Calculated properties

Compound & Space group & Functional & Energy of mixing ΔE$_{mix}$ (reference states: SnGeSb$_{4}$Te$_{8}$ and SnGeSb$_{4}$S$_{8}$, both in space group Cm) [meV per atom] \\
\hline
SnGeSb$_{4}$Te$_{2}$S$_{6}$ & #8 & LDA & -6.996 \\